* hexagonal Sc2AlN (space group P6_3/mmc, #194): r2SCAN+rVV10 net magnetization 0.0 μB/atom
* tetragonal CuGeBO4 (space group I-4, #82): DFT-r2SCAN net magnetization 0.0 μB/atom
* orthorhombic ZnSb2O3Cl2 (space group Pnma, #62): r2SCAN+rVV10 net magnetization 0.0 μB/atom
* hexagonal LaNiBe4 (space group P-6m2, #187): r2SCAN+rVV10 net magnetization 0.0 μB/atom
* RbZnVO4 (space group Pna21): DFT-r2SCAN net magnetization 0.0 μB/atom
* half-Heusler LiCdP (space group F-43m, #216): DFT-PBEsol net magnetization 0.0 μB/atom
* tetragonal KCaBN2 (space group I4mm, #107): DFT-r2SCAN net magnetization 0.0 μB/atom
* cubic Sc2RhBi (space group Fm-3m, #225): DFT-r2SCAN net magnetization 0.0 μB/atom